First-principles data

B₂Ba₃O₁₂Ti₃ (space group P-62m) (carriers: electrons) was studied in HSE06, where its smallest principal electron effective mass (HSE06) equals 0.55 mₑ, its largest principal electron effective mass (HSE06) equals 2.64 mₑ, its assured DOS mass md* for electrons from HSE06 equals 1.38 mₑ, its electron Fermi-surface complexity factor calculated with the HSE06 hybrid functional equals 1.3, its assured electron complexity factor (HSE06) equals 1.3 and its minimum vertical separation between the two lowest conduction bands near the CBM (HSE06) equals 0.45 eV. Within HSE06, InNSc₂ (space group P6₃/mmc) is found to have a calculated band gap of 0.00 eV. Within HSE06 with spin-orbit coupling where it matters, at 300 K, Cu₂HgSSiTe₃ (space group Cm) is found to have an electron density-of-states effective mass (HSE06) of 0.20 mₑ. Mg₃Nb₆O₁₁ (space group P-3m1) (gap: own, wavelength: 532, pitch: 239, height: 266) was studied in r2SCAN, with independent particles, where its film RI at 532 nm equals 3.77 and its imaginary refractive index k of the film at 532 nm equals 1.53. Within r2SCAN, AlC₂Hf₄ (space group P6₃/mmc) is found to have a plasma frequency anisotropy ωp,mid/ωp,max along the principal axes of 1, a flat-surface absorptance averaged over the solar spectrum of 49 %, a visible light transmittance of a film 10 nm thick of 40 %, a quasi-static Q_LSPR (−ε1/ε2) at 633 nm of 0.00, a power reflection coefficient at 633 nm of 45 % and an absolute reflectance anisotropy between polarizations at 633 nm of 1 points. Nb3AlC2 (space group P63/mmc) was studied in r2SCAN, where its electrical resistivity of a square nanowire 8 nm wide at 300 K (r2SCAN, with any SOC correction) equals 83.8 μΩ·cm, its τ_Drude(300 K) equals 14.9 fs, its ρph(77 K) from Ziman's formula (r2SCAN, with any SOC correction) equals 5.21 μΩ·cm, its intraband plasma energy at the r2SCAN level equals 2.37 eV, its temperature coefficient of the phonon-limited resistivity at 300 K (r2SCAN, with any spin-orbit correction) equals 0.457 % per K and its ρ_max/ρ_min over directions (r2SCAN, SOC-corrected where applicable) equals 1.62. Within r2SCAN, Fe₈GaHf₃ (space group P3m1) is found to have an atomic volume of 14.0 Å³ per atom. Within r2SCAN+rVV10, LaIn3S6 (space group P21/m) is found to have a lattice thermal conductivity κa at 300 K from r2SCAN BTE calculations of 1.37 W m⁻¹ K⁻¹, a b-axis κl at T = 300 K obtained by solving the BTE with the r²SCAN functional of 2.10 W m⁻¹ K⁻¹, a c-axis phonon thermal conductivity κph at T = 300 K (Boltzmann transport equation, r²SCAN meta-GGA) of 1.07 W m⁻¹ K⁻¹, a mean free path above which phonons carry half of the heat at 300 K (Boltzmann transport, r²SCAN) of 21.8 nm, a Tr(κL)/3 of the isotopically pure material at 300 K (BTE, r2SCAN functional) of 1.55 W m⁻¹ K⁻¹ and a four-phonon contribution to the total scattering rate of heat-carrying phonons at 300 K (BTE, r2SCAN) of 8.8 %. TiPtGa (space group P63/mmc) was studied in r2SCAN, where its atomic volume equals 15.3 Å³ per atom. Within r2SCAN, Na₃O₆SbZn₂(010) surface (space group C2/m) is found to have a specific surface energy of 0.91 J m⁻². Within r2SCAN, HfN₄Ti₂ (space group Fd-3m) is found to have a total magnetic moment per atom of 0.00 Bohr magnetons per atom. Ca₃CoNb₂O₉ (space group P2₁/c) was studied in r2SCAN, where its total magnetic moment per atom equals 0.00 Bohr magnetons per atom. pyrochlore lutetium stannate (temperature: 300, mass of: Lu, mass: 40.0) was studied in Boltzmann equation in r2SCAN, with Lu's mass set to 40, where its wave-like tunneling fraction of the lattice thermal conductivity at 300 K from the Boltzmann transport equation in r2SCAN with the mass of one element altered equals 19.39 %, its four-phonon contribution to the total scattering rate of heat-carrying phonons at 300 K with one element's mass modified (BTE, r2SCAN) equals 15.7 %, its mean free path above which phonons carry half of the heat at 300 K (Boltzmann transport equation, r²SCAN, altered mass for one element) equals 46.8 nm, its r2SCAN phonon thermal conductivity in the a direction at 300 K from Boltzmann transport theory with one element's mass artificially altered equals 3.87 W m⁻¹ K⁻¹, its κL along b at 300 K (r2SCAN, phonon BTE, modified mass for one element) equals 3.87 W m⁻¹ K⁻¹ and its lattice thermal conductivity along the c axis at 300 K (BTE, r2SCAN, one element's mass modified) equals 3.87 W m⁻¹ K⁻¹. rhombohedral tetraaluminium tricarbide was studied in r2SCAN, where its heat of formation equals -0.22 eV/atom. In experiments on it, the formation enthalpy is -51.6 kcal/mol (298 K). Gd2Ni2O5 (space group P4/mmm) was studied in r2SCAN+U, where its B0 equals 149 GPa. Be₂MgTe₃ (space group Cc) was studied in Boltzmann equation in r2SCAN, where its proportion of the phonon thermal conductivity due to interband tunnelling at 300 K in r2SCAN equals 0.77 %, its r2SCAN Boltzmann-transport lattice thermal conductivity anisotropy (highest/lowest direction) at 300 K equals 1.08, its lowest directional κL at 300 K (r2SCAN, phonon BTE) equals 14.65 W m⁻¹ K⁻¹, its mean fractional phonon linewidth ⟨Γ/ω⟩ at T = 300 K from r²SCAN equals 0.6 % and its average lattice thermal conductivity at 300 K from the Boltzmann transport equation with r2SCAN equals 15.30 W m⁻¹ K⁻¹. Within r2SCAN, CuKTe₃Zr (space group Pnma) (temperature: 300) is found to have a c-axis phonon thermal conductivity κph at T = 300 K (Boltzmann transport equation, r²SCAN meta-GGA) of 0.38 W m⁻¹ K⁻¹. Within r2SCAN, Ba₃O₄Zn(0001) surface (space group R-3c) (remark: may be polar) is found to have a specific surface energy of 0.75 J m⁻². Within r2SCAN, MnMoN₂ (space group P6₃/mmc) is found to have a shear modulus of 134 GPa and a modulus of elasticity in tension of 342 GPa. Ag2CdSiSeS3 (space group Cm) was studied in HSE06, where its calculated minimum direct band gap equals 2.00 eV. Within r2SCAN, Cl₆Li₃V (space group C2) is found to have a B0 of 20 GPa. Ge₂Sc₅Se₂(100) surface (space group Cmce) was studied in r2SCAN, where its specific surface energy equals 0.57 J m⁻². Cd₃S₄Zn (space group P-43m) was studied in r2SCAN, where its EPC constant λ at a p-type doping level of 0.05 holes/atom (r2SCAN) equals 0.121, its r2SCAN ωln for hole doping of 0.05 per atom equals 9.9 meV, its superconducting Tc from an anisotropic r2SCAN calculation at a hole concentration of 0.05 per atom equals 0.0 K and its superconducting Tc at 0.05 holes/atom (r2SCAN) equals 0.0 K. Ag₂Pd (space group C2/m) was studied in r2SCAN, with independent particles, where its imaginary refractive index k of the film at 365 nm equals 2.35 and its film RI at 365 nm equals 1.57. Within DD-RSH-CAM with spin-orbit coupling, silver tetrathioarsenate (space group Pmn2₁) is found to have a calculated DD-RSH-CAM minimum direct gap minus fundamental gap of 0.00 eV. MoNb₈(100) surface (space group Fmmm) was studied in r2SCAN+rVV10, where its work function equals 4.66 eV. OSb₃Te₃ (space group P6₃/m) was studied in r2SCAN+rVV10, where its heat of formation equals -0.29 eV/atom. Within Boltzmann equation in r2SCAN+rVV10, manganese(II) aluminate spinel (space group Fd-3m) is found to have a mean phonon Γ/ω (r2SCAN+vdW, 300 K) of 1.1 %. Al₂DySi₂ (space group P-3m1) was studied in r2SCAN, where its electrical resistivity of a square nanowire 8 nm wide at 300 K (r2SCAN, with any SOC correction) equals 20.3 μΩ·cm, its Drude relaxation time at 300 K (r2SCAN, with any spin-orbit correction) equals 14.3 fs, its ρph(77 K) from Ziman's formula (r2SCAN, with any SOC correction) equals 2.06 μΩ·cm, its ħω_p (r2SCAN, incl. any SOC correction) equals 4.78 eV, its phonon-limited TCR at 300 K equals 0.387 % per K and its ρ_max/ρ_min over directions (r2SCAN, SOC-corrected where applicable) equals 10.64. Within r2SCAN+rVV10, Nb₂SiTe₄ (space group P-1) is found to have a shear modulus of 28 GPa and a modulus of elasticity in tension of 68 GPa. Within Boltzmann equation in r2SCAN, with Sr's mass set to 207.2, SrGeTeO6 (space group P312) (temperature: 300, mass of: Sr, mass: 207.2) is found to have an orientation-averaged phonon thermal conductivity at 300 K from the Boltzmann transport equation using r²SCAN and a modified mass for one element of 8.64 W m⁻¹ K⁻¹, a largest eigenvalue of κ_lat (r2SCAN, phonon BTE, T = 300 K, one element's mass altered) of 10.44 W m⁻¹ K⁻¹, a lattice thermal conductivity along the least conductive direction at 300 K (BTE, r2SCAN, one element's atomic mass modified) of 5.05 W m⁻¹ K⁻¹, a κL,max/κL,min at 300 K (r²SCAN, BTE, mass of one element modified) of 2.07, an isotopically pure average lattice thermal conductivity at 300 K (r2SCAN, BTE, one element's mass changed) of 8.81 W m⁻¹ K⁻¹ and a mean phonon Γ/ω at 300 K (r2SCAN BTE, atomic mass of one species altered) of 0.99 %. Sr2OTe (space group P4/nmm) was studied in r2SCAN+rVV10, where its heat of formation equals -2.54 eV/atom.